Calculated properties

crystal; symmetry; system; theory; remark; result
Ga-doped Σ9 (221)[1-10] symmetric tilt grain boundary of fcc Al; -; A = 0.96 nm² per solute; PBEsol; the same calculation in r2SCAN missed its lab check; lowest segregation energy, referenced to a substitutional site in bulk Al (negative values favour segregation) -0.16 eV
aqueous cleavage of the Zn-O bond of Zn(OH)(H2O)2-OZn(OH)(H2O)2 (a cluster model of an oxide of In, Ga, Zn or Sn, such as IGZO or ITO) by HF2⁻ with NH4⁺; -; 3 additional explicit water molecules, 1 M preassociated etchant, incoming ligand binds to the metal first; ωB97M-V/C-PCM//B3LYP-D4; "this method missed its lab check; the change with temperature is unreliable; the metal has fewer neighbors than in many solids, so may react far more easily than its film; the metal may hold too few waters; ωB97M-V's barriers on metals are below measured ones; forms with a further bridge, which can be much lower, were left out"; log10 of the Eyring rate constant per bond (s⁻¹) at 80 °C and 1 M preassociated etchant 6.0
a free-standing (0001) film of 6 cation layers cut from wurtzite (P63mc) AlN; -; 2×2 cell, with 3 × (F⁻ added on the positive face and H⁺ added on the negative face) per 33 Å² cell; one-shot HSE06 on r2SCAN+rVV10 orbitals and geometries; "not checked against measurements; sensitive to the arrangement of H; the k-mesh can miss a band edge"; "χ (bulk CBM, P⁺ surface) 4.60 eV; χ (bulk CBM, P⁻ surface) -0.78 eV"
ZnCl2 on amorphous InGaZnO4 with 6.9 OH/nm²; -; adsorbed without dissociation, 0.86/nm²; r2SCAN+rVV10; "one small patch, and a learned potential made the glass; the surface is metastable, as it has a lower form; a bond of the surface opens"; "d_min(Cl_ads-Zn_surf) 2.38 Å; d_min(Zn_ads-O_surf) 1.93 Å; shortest H···Cl hydrogen-bond distance (surface O-H donor) 2.11 Å; largest change in Zn-Cl bond length on adsorption 0.218 Å"
a free-standing (001) film of 4 cation layers cut from anatase (I41/amd) TiO2; -; bare; r2SCAN+rVV10; "not checked against measurements; the k-mesh can miss a band edge"; "ionization energy averaged over both surfaces 6.81 eV; depth of the conduction band minimum below the vacuum level, averaged over both faces 4.42 eV; theoretical band gap (counting any surface states) 2.39 eV"
NH3* → NH2* + H* on the Al-terminated θ-CuAl2(001) surface; -; -; rev-vdW-DF2; not checked against measurements; reaction energy E_rxn, non-interacting separate adsorbates -0.43 eV
bare Co(0001); -; "surface Co atom (bonded to 9 Co; level with the surface's top heavy atom; one of 16 alike)"; r2SCAN ΔSCF on r2SCAN+rVV10 geometries; about the mean of a spin-split line; "XPS chemical shift of Co 2p3/2 from the substrate component -0.13 eV; initial-state contribution to the Co 2p3/2 core-level shift relative to the substrate peak -0.15 eV; final-state term of ΔEB(Co 2p3/2) relative to the substrate peak 0.02 eV"
Si2N2O (amorphous); -; reaction Si-O + NH3 → Si-NH2 + H-O of one molecule with one Si-O bond, at one 1.67 Å bond picked for a low product, with the attacked Si bonded to 2 O and 2 N, and the leaving O to 2 Si at an angle of 89° to the bond, with the molecule beside it, before it reacts; r2SCAN+rVV10; a learned potential made the glass; "distance of the departing oxygen atom from the attacked silicon atom 1.68 Å; Si(attacked)–N(molecule) distance 1.94 Å; distance between the N of the molecule and the transferred H 1.03 Å; d(O_leaving–H_transferred) 2.78 Å"
otherwise Cl-covered Si(001)-2×1; -; "reaction SiCl2(g) → SiCl2* (addition to dangling bonds; the Si atom bridges the two sites) at the two atoms of one dimer (bare Ge and bare Ge), 2.36 nm² cell"; RPBE//r2SCAN+rVV10; not checked against measurements; product energy referenced to the separated reactants -0.88 eV
Zr6PtSb2; P-62m; r2SCAN lattice parameters and atomic positions; LAK; -; "ballistic conductance per unit area across the (0001) plane 0.725 ×10¹⁵ S/m²; ballistic conductance per unit area across the (10-10) plane 0.187 ×10¹⁵ S/m²; ballistic conductance per unit area across the (11-20) plane 0.188 ×10¹⁵ S/m²; ballistic conductance per unit area across the (10-11) plane 0.642 ×10¹⁵ S/m²"
one In atom on free-standing monolayer 1T-HfS2 with one S vacancy in the upper face; -; where it lands from above; r2SCAN+rVV10; the spin state depends on the k-mesh; "Hirshfeld magnetic moment of In 0.01 Bohr magnetons; total magnetization 1 Bohr magnetons"
Si(100)-(2×1) passivated with one F per dimer atom (two per dimer); -; "etch step (*Ge)2SiF2 + HF(g) → (*Ge)SiF3 + *GeH (HF breaking the Si-Ge back bond; once the site has reacted with 1 F2; Ge in place of three of the site's Si neighbours), cell area 1.18 nm²"; transition-state theory on HSE06-D3(BJ)//r2SCAN+rVV10; r2SCAN+rVV10 missed its lab check on barriers; "log10 of the rate per vacant site in s⁻¹ for barrier crossing from the gas phase, 1 Torr and 25 °C -15.2; log10 of the rate per vacant site in s⁻¹ for barrier crossing from the gas phase, 1 Torr and 250 °C -7.7; log10 of the rate per vacant site in s⁻¹ for barrier crossing from the gas phase, 1 Torr and 600 °C -3.6; base-10 logarithm of the forward rate constant in s⁻¹ at 25 °C, with the adsorbed state as the initial state -9.0; base-10 logarithm of the forward rate constant in s⁻¹ at 250 °C, with the adsorbed state as the initial state -0.1"
amorphous GaZnO_x (Ga/Zn = 5/1); -; "O atom (bonded to 3 Ga; 2.86 Å from the defect) at interstitial H (charge -1; as H on metal; nearest metals Ga at 1.6 Å, Ga at 2.1 Å, Ga at 3.0 Å, Ga at 3.1 Å and Zn at 3.3 Å)"; r2SCAN; "not checked against measurements; a learned potential made the glass; usually not the lowest form at this charge; includes a lasting rearrangement of the glass; without the cell's charged background, about 0.2 eV higher per unit of positive charge; with the core hole its sign may differ"; "initial-state O 1s core-level shift (CLS) from the mean O binding energy in the defect-free film 0.56 eV; O 1s BE shift (initial state only, same atom, defective minus pristine) -0.10 eV"
amorphous Al2O3 with 7.2 OH per nm²; -; "reaction C4H4N* + H* → pyrrole at a full inhibitor layer of pyrrole (bound by pyrrole + OH* → C4H4N* + H2O; 2.7 per nm²), 1.11 nm² cell"; transition-state theory on optB88-vdW//r2SCAN+rVV10; "r2SCAN+rVV10 missed its lab check on layers' densities and losses; one patch of a glass that a learned potential made; the slab has a lower form"; "log10(net TOF / s⁻¹) at 150 °C, without competing reactions 7.5; log10(net TOF / s⁻¹) at 250 °C, without competing reactions 8.6; log10(net TOF / s⁻¹) at 350 °C, without competing reactions 9.3; log10(net TOF / s⁻¹) at 450 °C, without competing reactions 9.8"
PtAl; P2_13; isolated [110] nanowire with a diameter of 0.95 nm, made, 34-atom Al17Pt17 repeat unit, axial transport at 300 K; r2SCAN; "not checked against measurements; partly reconstructed from the ideal cut; very sensitive to the Fermi level"; "G_ball 1.47 G₀; ballistic conductance normalised to cross-sectional area 0.159 ×10¹⁵ S/m²; ballistic conductance per unit area relative to bulk 0.814; conductivity normalised by its bulk value at the same constant τ 0.661"
clean Ru(0001); -; "reaction [C2H5O]* + Ru(dmbd)(CO)3 → [C2H5O]Ru(dmbd)(CO)2* + CO (Ru(dmbd)(CO)3 = tricarbonyl(2,3-dimethylbutadiene)ruthenium) at a full inhibitor layer of ethanol (bound by EtOH → C2H5O* + ½ H2; 5.7 per nm²), less one molecule per cell,, supercell area of 1.57 nm²"; rev-vdW-DF2//r2SCAN+rVV10; not checked against measurements; "ΔE_rxn (separated reactants → adsorbed products) -0.93 eV; reaction energy between isolated reactants and isolated products 0.22 eV"